{"formula": "Sb3AlP4", "sg": "P-4m2", "xc": "r²SCAN", "energy of formation [eV per atom]": 0.20}